First-principles data

[r2SCAN meta-GGA] AlTi [P-3m1], Nb-on-Ti substitution (NbTi), substitution level 1/18 (remark: doubtful: it includes the strain energy of another functional's geometry): substitution energy E_sub = 0.36 eV
[DFT-LDA] Hf2CN [R-3m], (10-10)-oriented surface, t_film = 5.5 Å: mean nearest-neighbor separation = 2.058 angstrom, film thickness measured between the outermost atomic centers = 4.212 angstrom, shortest interatomic distance = 2.008 angstrom
[rev-vdW-DF2] Sn2HfSSe5 [Cm], 2D sheet, 1 monolayer: calculated bandgap = 0.29 eV
[DFT (PBEsol)] r-BN [R3m], sheet, 1 layer: CBM depth below vacuum = 1.33 eV; vs experimental value: BN (cubic, F-43m): electron affinity -0.3 eV